| crystal | space group | theory | effective mass of electrons [m_e] |
|---|---|---|---|
| wolframite-type MgMoO4 | P2/c | optB86b-vdW | 1.82 |